Computed values

* Hg2CuTi-type Ti2FeGa: PET-OMat-S (machine-learned potential) formation energy -0.2 eV per atom